r2SCAN+D3(BJ) run on C7H5Br2NO2 in #2, pressurized to 1.5 GPa finished: calculated band gap = 2.79 eV
hybrid DFT (HSE06) run on ScAu6Zn in P4/mmm finished: calculated band gap = 0.00 eV
HSE06+D3 run on beta-As2Te3 in R-3m, +0.8% uniaxial strain along [0001] finished: calculated band gap = 0.44 eV [observed: unstrained As2Te3 (C2/m): band gap 1.0 eV (298 K)]
B3LYP run on C20H10N4S2 in P-1 finished: calculated band gap = 1.57 eV
DFT (r2SCAN) run on Hf7SiC2N2 in #25 finished: calculated band gap = 0.00 eV
HSE06+D3 run on SrPbBi4O8 in Cm, on the lattice of BaSrBi4O8 (remark: doubtful: it relaxed to a cell whose proportions differ from the given one's by over 8%) finished: calculated band gap = 3.11 eV
DFT-PBEsol run on MnPt10 in #12 finished: calculated band gap = 0.00 eV
hybrid DFT (HSE06) run on Mg2RhAl3 in #166, pressurized to 10 GPa finished: calculated band gap = 0.00 eV
DFT-PBEsol run on Nb2Ir2In in P4/mbm, on the lattice of Nb2Co2In finished: calculated band gap = 0.00 eV
DFT-PBEsol run on strontium acetylide (SrC2) in #12 finished: calculated band gap = 2.25 eV
TASK run on Sc2In2Al3N7 in Cm finished: calculated band gap = 2.65 eV
DFT-PBEsol run on Pt5Ag in #123, biaxially strained by +0.8% in the (100) plane finished: calculated band gap = 0.00 eV